Simulation summary

| compound | symmetry | system | method | remark | result |
|---|---|---|---|---|---|
| tantalum(III) nitride (TaN) | P-62m, hexagonal | platinum on the nitrogen site (Pt_N) | r2SCAN | - | Bader charge on Pt -1.50 e; magnetic moment on the Pt atom 0 Bohr magnetons; relaxation volume 16.8 Å3; d_min(Pt-Ta) 2.29 angstrom; d_min(Pt-N) 2.82 angstrom |
| bare Pt(111) | - | surface Pt atom (bonded to H and 9 Pt; 0.1 Å above the adsorbate-free surface's top heavy atom) beside reacted AsH3 (split into As (on Pt) and 3 × H (on Pt)), coverage 0.94 per nm² | r2SCAN on r2SCAN+rVV10 geometries | other products may be lower | Bader charge on Pt in the ground state -0.04 e; Bader charge of Pt with the core hole (hole charge included) -0.03 e |
| vanadium(III) nitride (VN) | P-6m2, hexagonal | platinum on the nitrogen site (Pt_N) | r2SCAN | - | Bader charge on Pt -0.85 e; magnetic moment on the Pt atom 0 Bohr magnetons; relaxation volume 17.3 Å3; d_min(Pt-V) 2.21 angstrom; d_min(Pt-N) 2.30 angstrom |
| Pt-for-Ni substitution in amorphous Ni55W45 | - | average over sites | r2SCAN | a learned potential made the glass | Bader charge of Pt -1.05 e; V_Bader(Pt) 17.2 Å3; local magnetic moment of Pt 0 Bohr magnetons; first-neighbour distance of the Pt atom 2.44 angstrom |